Within r2SCAN+rVV10, Np2Cs2SeS3 in P3m1 is found to have a closest Np–S contact distance of 2.84 Å, a closest Np–Se contact distance of 2.94 Å and a closest Cs–S contact distance of 3.49 Å.